HgCdTe$_{2}$ (No. 156), In substitutional on Cd (In$_\text{Cd}$) (site 3 of 3), 1 in 9
functional: mBEEF
theoretical highest occupied to lowest unoccupied eigenvalue gap: 0.000 eV

SnHf$_{2}$S$_{4}$Se$_{2}$ (No. 156), neutral Sn-on-Hf antisite (Sn$_\text{Hf}$) (next to 3 S and 3 Se), 36-atom cell
functional: rVV10
theoretical highest occupied to lowest unoccupied eigenvalue gap: 0.000 eV

V$_{2}$ZnO$_{6}$ (No. 38), neutral native Zn interstitial (Zn$_\text{i}$), 36-atom cell
functional: HSE
theoretical highest occupied to lowest unoccupied eigenvalue gap: 1.266 eV
maximum spin magnetic moment on a single atom: 0.768 μB

La₂ZnCrO₆ (No. 148), point defect Ga_{Zn}, 1 of 4 replaced
functional: HSE
theoretical highest occupied to lowest unoccupied eigenvalue gap: 1.546 eV
net spin magnetization integrated over the cell: 9 μB
maximum spin magnetic moment on a single atom: 2.790 μB

Ga$_{2}$In$_{2}$STe$_{5}$ (No. 8), neutral Te vacancy defect (Vac$_\text{Te}$) (next to 2 In), 30-atom cell
functional: SG4
theoretical highest occupied to lowest unoccupied eigenvalue gap: 0.021 eV

In$_{7}$P$_{6}$As (No. 160), Cd substitutional on In (Cd$_\text{In}$) (site 2 of 7), 1 in 21
functional: DFT-LDA
theoretical highest occupied to lowest unoccupied eigenvalue gap: 0.000 eV

ZrTiGe2O8 (Cm), neutral H interstitial, 36-atom cell
functional: LC-ωPBE
theoretical highest occupied to lowest unoccupied eigenvalue gap: 7.377 eV
net spin magnetization integrated over the cell: 1 μB
maximum spin magnetic moment on a single atom: 0.724 μB

PNF2 (Cmc21), Mo substituting for P, 1 in 8
functional: HSE06+D3(BJ)
theoretical highest occupied to lowest unoccupied eigenvalue gap: 2.280 eV
net spin magnetization integrated over the cell: 1 μB
maximum spin magnetic moment on a single atom: 0.806 μB

Si$_{2}$Te, neutral Si-on-Te antisite (Si$_\text{Te}$) in a sheet, 24-atom cell
functional: GGA-PBEsol
theoretical highest occupied to lowest unoccupied eigenvalue gap: 0.000 eV

Pb5Sn2Se2Te5 (Cm), Ga substituting for Sn (next to 3 Se and 3 Te), 1 in 6
functional: GGA-PBEsol
theoretical highest occupied to lowest unoccupied eigenvalue gap: 0.000 eV
theoretical max. energy gap near E$_{F}$: 0.332 eV

Al$_{2}$SSe$_{2}$ (No. 109), P substitutional on S (P$_\text{S}$), 1 in 6
functional: r2SCAN+rVV10
theoretical highest occupied to lowest unoccupied eigenvalue gap: 0.997 eV

Cu2InBS4 (I-4), Sb substituting for S, 1 in 20
functional: PBE0
theoretical highest occupied to lowest unoccupied eigenvalue gap: 1.447 eV
net spin magnetization integrated over the cell: 1 μB
maximum spin magnetic moment on a single atom: 0.160 μB

SrCa2TeO6 (R-3), N substituting for O, 1 in 18
functional: r²SCAN
theoretical highest occupied to lowest unoccupied eigenvalue gap: 1.308 eV

In$_{2}$PAs (No. 25), neutral In vacancy defect (Vac$_\text{In}$) (site 2 of 5), 32-atom cell
functional: HSE
remark: doubtful: the moment doesn't fit the electron count, so bands are partly filled on this k-mesh
theoretical highest occupied to lowest unoccupied eigenvalue gap: 0.000 eV
net spin magnetization integrated over the cell: 1.5 μB
maximum spin magnetic moment on a single atom: 0.240 μB

Sn$_{2}$CdMgK$_{4}$ (No. 187)
functional: AM05
theoretical highest occupied to lowest unoccupied eigenvalue gap: 0.000 eV

SnGe$_{2}$Si$_{5}$ (No. 111)
functional: GGA-PBEsol
theoretical highest occupied to lowest unoccupied eigenvalue gap: 0.076 eV

Sn$_{2}$Pb$_{2}$SeTe$_{3}$ (No. 160), Sb substitutional on Te (Sb$_\text{Te}$) (next to 6 Sn), 16.7% Sb
functional: HSE
theoretical highest occupied to lowest unoccupied eigenvalue gap: 0.000 eV

cubic TiS$_{2}$ (No. 227), Hf substitutional on Ti (Hf$_\text{Ti}$), 1 in 16
functional: r²SCAN
theoretical highest occupied to lowest unoccupied eigenvalue gap: 0.000 eV

Ga$_{4}$PAs$_{2}$Sb (No. 115), neutral Sb vacancy defect (Vac$_\text{Sb}$), 32-atom cell
functional: HSE
theoretical highest occupied to lowest unoccupied eigenvalue gap: 0.000 eV

Ga$_{5}$InPSb$_{5}$ (No. 156)
functional: HSE03
theoretical highest occupied to lowest unoccupied eigenvalue gap: 0.000 eV

Ba2LaRuO6 (P-1), Ir substituting for Ru, 1 in 4
functional: HSE
remark: not the ground state
theoretical highest occupied to lowest unoccupied eigenvalue gap: 1.235 eV
net spin magnetization integrated over the cell: 11 μB
maximum spin magnetic moment on a single atom: 1.898 μB

ZrPt2S2Se4 (Cm), Sb substituting for S (next to 1 Pt and 2 Zr), 8.33% Sb
functional: rVV10
theoretical highest occupied to lowest unoccupied eigenvalue gap: 0.000 eV

BaTiAs2O8 (C2/m), Si substituting for As, 1 in 8
functional: HISS
theoretical highest occupied to lowest unoccupied eigenvalue gap: 3.481 eV
net spin magnetization integrated over the cell: 1 μB
maximum spin magnetic moment on a single atom: 0.742 μB

cubic Y$_{2}$O$_{3}$, Pd substitutional on Y (Pd$_\text{Y}$) (site 1 of 2), 1 in 16
functional: HSE
theoretical highest occupied to lowest unoccupied eigenvalue gap: 2.536 eV
net spin magnetization integrated over the cell: 1 μB
maximum spin magnetic moment on a single atom: 0.586 μB

Sn$_{7}$Si$_{5}$ (No. 6)
functional: TM
theoretical highest occupied to lowest unoccupied eigenvalue gap: 0.122 eV

stannite SnCu$_{2}$MgSe$_{4}$, neutral Mg-on-Cu antisite (Mg$_\text{Cu}$), 32-atom cell
functional: HSE
theoretical highest occupied to lowest unoccupied eigenvalue gap: 0.000 eV

Sn3GeS3Se5 (Pm), Ta substituting for Sn (next to 2 S and 4 Se), 1 in 6
functional: GGA-PBEsol
theoretical highest occupied to lowest unoccupied eigenvalue gap: 0.000 eV

Ga$_{2}$InAs$_{3}$ (No. 25), C substitutional on As (C$_\text{As}$) (site 3 of 4), 8.33% C
functional: revTPSS
theoretical highest occupied to lowest unoccupied eigenvalue gap: 0.000 eV

wurtz-stannite CdCu$_{2}$SiS$_{4}$, Rh substitutional on Cd (Rh$_\text{Cd}$), 1 in 4
functional: DD-r2SCANH
theoretical highest occupied to lowest unoccupied eigenvalue gap: 0.909 eV
net spin magnetization integrated over the cell: 1 μB
maximum spin magnetic moment on a single atom: 0.744 μB

AlGa$_{4}$In$_{2}$Sb$_{7}$ (No. 44), neutral Sb-on-In antisite (Sb$_\text{In}$), 28-atom cell
functional: HSE
theoretical highest occupied to lowest unoccupied eigenvalue gap: 0.179 eV

AlB$_{3}$As$_{4}$ (No. 160), Si substitutional on As (Si$_\text{As}$) (site 4 of 4), 1 in 16
functional: DFT-LDA
theoretical highest occupied to lowest unoccupied eigenvalue gap: 0.000 eV

ZrTe$_{3}$, 2D sheet
functional: HSE
theoretical highest occupied to lowest unoccupied eigenvalue gap: 0.000 eV